When tetragonal SnTl2MnPo4 (I-42m, no. 121) is calculated with r²SCAN+rVV10, the total magnetic moment per atom is 0.0 μB per atom.